| Formula | System | Theory | Remark | Work function [eV] |
|---|---|---|---|---|
| HfSnSe2Te2 | sheet, +4.8% biaxial strain in its plane | DFT-PBEsol | - | 5.89 |
| C | sheet | DFT (r2SCAN) | doubtful | 4.27 |
| TaWS4 | sheet, +1.5% uniaxial strain in its plane, at right angles to a shortest lattice vector | DFT (r2SCAN) | - | 6.00 |
| HfZrSe2Te2 | sheet, +3% uniaxial strain along a shortest lattice vector | DFT-PBE | - | 4.96 |
| HfPbTe2Se2 | sheet, on the lattice of HfSnTe2Se2 | hybrid DFT (HSE06) | doubtful: this k-mesh is coarse for a metal | 5.76 |
| WMo3S12 | sheet | DFT-PBEsol | - | 5.32 |
| SnMoS2Se2 | sheet | DFT-PBEsol | - | 5.38 |
| HfSeTe | sheet, on the lattice of MoSeTe | DFT (LDA) | - | 4.68 |
| Ge4S5Te2Se | sheet | HSE03 | doubtful: this k-mesh is coarse for a metal | 5.14 |
| LaTe3 | sheet, -0.5% biaxial strain in its plane | DFT-PBE | - | 5.04 |
| HfTe5 | sheet, +3% biaxial strain in its plane | DFT (r2SCAN) | doubtful | 4.68 |
| HfNbSe4 | sheet, on the lattice of HfVSe4 | DFT (r2SCAN) | - | 5.09 |
| GeSSe | sheet, +1.2% uniaxial strain in its plane, at right angles to a shortest lattice vector | DFT (LDA) | doubtful | 5.57 |
| SnTeSe | sheet, on the lattice of WTeSe | DFT-PBE | doubtful | 4.40 |
| HfNbS4 | sheet, -1% biaxial strain in its plane | DFT (LDA) | - | 5.66 |
| ZrTiSe4 | sheet, -1% biaxial strain in its plane | DFT-PBEsol | doubtful: the k-mesh, or the interpolation on it, may be too coarse | 5.31 |
| TiVP2S6 | sheet, +0.8% biaxial strain in its plane | DFT (LDA) | - | 4.50 |
| SnCdTe2 | sheet, on the lattice of SnGeTe2 | DFT-PBEsol | doubtful | 4.39 |
| TiMoSe3Te | sheet, on the lattice of WMoSe3Te | WC | doubtful | 5.44 |
| ZrSnSe4 | sheet | MS2 | - | 5.96 |
| Mn2S2Se | sheet, on the lattice of Ti2S2Se | DFT-PBE | - | 5.51 |
| WTiSe3Te | sheet, -0.75% biaxial strain in its plane | DFT-PBEsol | doubtful | 5.47 |
| TiSnS2Se2 | sheet | PBEsol+SOC | doubtful | 5.89 |
| Sn2Se3Te | sheet | DFT-PBE | doubtful | 5.27 |
| Ta4SeS | sheet | HSEsol | doubtful | 3.82 |
| VSnSe4 | sheet, +1% uniaxial strain in its plane, at right angles to a shortest lattice vector, other dimensions held | DFT-PBEsol | - | 5.45 |
| ReSSe | sheet | PBE+SOC | doubtful | 4.29 |
| TiWS2Se2 | sheet | rSCAN | - | 5.87 |
| NbSe2 | sheet, +0.75% biaxial strain in its plane | DFT-PBE | - | 5.56 |
| HfSnSe4 | sheet, +0.5% biaxial strain in its plane | DFT-PBE | - | 5.83 |
| GeSb2Se4 | sheet, +0.75% biaxial strain in its plane | rev-vdW-DF2 | doubtful | 5.83 |
| GaNbS4 | sheet | DFT-PBE | - | 6.03 |